Calculated properties

Ti3VC2P2 in P3m1 / PET-MAD-S 1.6 (machine-learned potential) / energy of formation: -1.11 eV/atom